First-principles data

Calculations on a Ta atom (bonded to 5 O) of gaseous pentamethoxotantalum (Ta(OMe)5) (gas phase, single molecule) with r2SCAN ΔSCF on r2SCAN+rVV10 geometries (remark: its lab check passed, but lacked some of these elements; its calibration, in a metal, may not carry over; less sure for a transition metal in a compound) yield a core-level Ta 4f7/2 binding energy (from the vacuum level, calibrated to one measured line) of 31.39 eV.

Calculations on a Ga substitutional in nickel with RPBE (remark: this method missed its lab check) yield a relaxation volume of 2.4 Å³, a slope of the formation energy with tensile biaxial strain in the (111) plane of -38 meV/% and a slope of the formation energy with tensile strain under uniaxial stress along [100] of -8 meV/%.

With PBE0-D3(BJ)//ωB97X-D3(BJ), we obtain for the gas-phase dissociation CoCl2(py) → CoCl2 + pyridine (py: pyridine) (remark: not checked against measurements) a bond dissociation energy at 0 K of 1.34 eV.

Calculations on the gas-phase reaction SiBr4 → SiBr3 + Br with RPBE//PBE0-D3(BJ) yield a reaction enthalpy at 298 K of 315.7 kJ/mol.

With r2SCAN+rVV10, we obtain for monoclinic (P21/c) Hf0.5Zr0.5O2 with Be on 3.12% of the cation sites and compensating vacancies on 1.56% of the O sites (stress-free, one quasi-random Zr16Hf15BeO63 cell) an effective coordination number of Be of 3.0, a mean bond length of Be of 1.573 Å, an effective coordination number of Hf of 6.6, a mean bond length of Hf of 2.123 Å, an effective coordination number of Zr of 6.6 and a mean bond length of Zr of 2.136 Å.

With r2SCAN+rVV10, we obtain for a freestanding (112)-oriented tetragonal ZrO₂ (P42/nmc) thin film with a thickness of 8 cation layers (both surfaces with 3 × (2 F in place of one O) per 37 Å² cell each, indexed to a 3.6 Å × 3.6 Å × 5.2 Å cell) (remark: not checked against measurements; it may have no barrier to the lower form; only metastable; the k-mesh can miss a band edge) an ionisation energy (mean of both faces) of 9.83 eV, an electron affinity (mean of both faces) of 5.05 eV and a theoretical band gap (counting any surface states) of 4.8 eV.

Calculations on the recoil ejection of SiCl from the surface of hydrogen-terminated silicon (100)-(2×1) with singly capped dimer atoms and 3.4 × 10¹⁴ cm⁻² of chlorine in place of hydrogen (outward momentum normal to the surface imparted to the entire SiCl moiety, attached via 3 Si–Si bonds with its Si lying 1.96 Å beneath the topmost atom, 1.18 nm² simulation cell, 0 K) with r2SCAN+rVV10 on r2SCAN geometries (remark: the same calculation in r2SCAN missed its lab check on differences between elements' cohesive energies) yield a frozen-atom removal energy (to take neutral SiCl far away with every atom frozen) of 6.53 eV.

With r²SCAN, we obtain for an O atom (bonded to 2 In, 1 Ga and 1 Zn; 3.82 Å from the defect) at interstitial H (charge -1; as a hydroxyl; nearest metals Zn at 2.6 Å, In at 2.7 Å, In at 2.7 Å, Zn at 2.9 Å and In at 2.9 Å) in amorphous phase of In-Ga-Zn-O with 2:1:2 cation stoichiometry (remark: not checked against measurements; a learned potential made the glass; it may ionize in a larger cell; metals trap two of the electrons, and in HSE06 such forms are almost never as stable as charge +1; without the cell's charged background, about 0.2 eV higher per unit of positive charge; with the core hole its sign may differ) an initial-state O 1s binding-energy shift (relative to its element's mean in the defect-free film) of -0.03 eV and an initial-state O 1s binding-energy shift (relative to the same atom without the defect) of 0.02 eV.